DFT results

With r2SCAN, we obtain for B3BiSc4 in Cmme a density of 5.05 g/cc, an energy above the lowest-energy combination of other phases of 54 meV/atom, a crystal binding energy relative to isolated atoms of 5.32 eV/atom and a density of states at the Fermi energy of 0.45 per eV per atom.
Calculations on Ca2CuSe3 in P21/c with r2SCAN yield a density of 4.47 g/cc, an energy above the lowest-energy combination of other phases of 134 meV/atom and a crystal binding energy relative to isolated atoms of 4.09 eV/atom.
Calculations on Y2MgPdO5 in P2/c with r2SCAN yield a density of 5.33 g/cc, an energy above the lowest-energy combination of other phases of 99 meV/atom and a crystal binding energy relative to isolated atoms of 5.98 eV/atom.
Calculations on Co4CuY in P-6m2 with r2SCAN yield a density of 7.81 g/cc, an energy above the lowest-energy combination of other phases of 73 meV/atom, a crystal binding energy relative to isolated atoms of 4.53 eV/atom and a density of states at the Fermi energy of 0.81 per eV per atom.
Calculations on CmB2 in P6/mmm with r2SCAN yield a density of 11.90 g/cc, a crystal binding energy relative to isolated atoms of 5.81 eV/atom and a density of states at the Fermi energy of 0.333 per eV per atom.
Calculations on AlCaGe3 in P-3m1 with r2SCAN yield a density of 4.21 g/cc, an energy above the lowest-energy combination of other phases of 13 meV/atom, a crystal binding energy relative to isolated atoms of 3.86 eV/atom and a density of states at the Fermi energy of 0.05 per eV per atom.
With r2SCAN, we obtain for AlIr2Mn3 in Fd-3m a density of 10.35 g/cc, an energy above the lowest-energy combination of other phases of 96 meV/atom, a crystal binding energy relative to isolated atoms of 5.08 eV/atom and a density of states at the Fermi energy of 0.39 per eV per atom.
With r2SCAN, we obtain for Ca6Si4Zr in P-43m a density of 2.09 g/cc, an energy above the lowest-energy combination of other phases of 252 meV/atom and a crystal binding energy relative to isolated atoms of 3.72 eV/atom.
Calculations on LaCoThS5 in Cc with r2SCAN+rVV10 yield a density of 5.69 g/cc and a crystal binding energy relative to isolated atoms of 5.58 eV/atom.
Calculations on Cu4LaPt in F-43m with r2SCAN yield a density of 10.66 g/cc, an energy above the lowest-energy combination of other phases of 111 meV/atom, a crystal binding energy relative to isolated atoms of 4.51 eV/atom and a density of states at the Fermi energy of 0.60 per eV per atom.
With r2SCAN+rVV10, we obtain for Mo2Se5 in C2/m a density of 6.26 g/cc, an energy above the lowest-energy combination of other phases of 81 meV/atom, a crystal binding energy relative to isolated atoms of 4.21 eV/atom and a density of states at the Fermi energy of 0.11 per eV per atom.
With r2SCAN, we obtain for Ag2AlInO4 in C2/m a density of 6.82 g/cc, an energy above the lowest-energy combination of other phases of 57 meV/atom and a crystal binding energy relative to isolated atoms of 4.54 eV/atom.
Calculations on BaMgMoO5 in P63/mmc with r2SCAN yield a density of 4.42 g/cc, an energy above the lowest-energy combination of other phases of 364 meV/atom and a crystal binding energy relative to isolated atoms of 5.40 eV/atom.
Calculations on Co3S8Zn in P63/mmc with r2SCAN yield a density of 4.24 g/cc, an energy above the lowest-energy combination of other phases of 159 meV/atom, a crystal binding energy relative to isolated atoms of 3.62 eV/atom and a density of states at the Fermi energy of 0.27 per eV per atom.
With r2SCAN, we obtain for Cu3Ru3Ti4 in P4/mmm a density of 8.24 g/cc, an energy above the lowest-energy combination of other phases of 51 meV/atom, a crystal binding energy relative to isolated atoms of 5.42 eV/atom and a density of states at the Fermi energy of 0.64 per eV per atom.
Calculations on BeP2 in I41/amd with r2SCAN yield a density of 2.51 g/cc, a crystal binding energy relative to isolated atoms of 3.86 eV/atom and a density of states at the Fermi energy of 0.009 per eV per atom. In the lab, BeP2 (phase not stated) shows a density of 2.49 g/cm³.
Calculations on germanium carbide in P-3 with r2SCAN+rVV10 yield a density of 4.22 g/cc, an energy above the lowest-energy combination of other phases of 63 meV/atom, a crystal binding energy relative to isolated atoms of 5.82 eV/atom and a density of states at the Fermi energy of 0.04 per eV per atom.
With r2SCAN+rVV10, we obtain for LaAgMgSe3 in R3m a density of 5.09 g/cc, an energy above the lowest-energy combination of other phases of 72 meV/atom and a crystal binding energy relative to isolated atoms of 4.33 eV/atom.
With r2SCAN, we obtain for C3PY5 in C2/m a density of 4.72 g/cc, an energy above the lowest-energy combination of other phases of 38 meV/atom, a crystal binding energy relative to isolated atoms of 5.92 eV/atom and a density of states at the Fermi energy of 0.30 per eV per atom.
Calculations on Gd2IrO5 in C2/m with r2SCAN yield a density of 8.78 g/cc.
With r2SCAN+U, we obtain for IrNi2O5 in P21/c a density of 8.21 g/cc, an energy above the lowest-energy combination of other phases of 63 meV/atom and a density of states at the Fermi energy of 0.41 per eV per atom.
With r2SCAN, we obtain for CrGa2Ni2 in Cmmm a density of 8.33 g/cc, an energy above the lowest-energy combination of other phases of 50 meV/atom, a crystal binding energy relative to isolated atoms of 3.97 eV/atom and a density of states at the Fermi energy of 0.38 per eV per atom.
With r2SCAN+rVV10, we obtain for O14S2Sb2Te in C2/m a density of 4.23 g/cc, an energy above the lowest-energy combination of other phases of -13 meV/atom and a crystal binding energy relative to isolated atoms of 4.13 eV/atom.
Calculations on Cu3SnO5 in P1 with r2SCAN+rVV10 yield a density of 6.67 g/cc, an energy above the lowest-energy combination of other phases of 97 meV/atom and a crystal binding energy relative to isolated atoms of 4.43 eV/atom.